P substituting for Si at the Si-core Lomer edge dislocation in silicon carbide (F4̄3m) (Burgers vector 1/2⟨110⟩, line along ⟨110⟩, glide plane (001), core structure: 5/7 ring, one defect per 12.3 Å of line) was studied in HSE06 on r2SCAN geometries (remark: the same calculation in r2SCAN missed its lab check in Si; the crystal between the cell's cores is strongly sheared), where its E_b to the dislocation (q = +1, E_b > 0 attractive) equals 0.80 eV.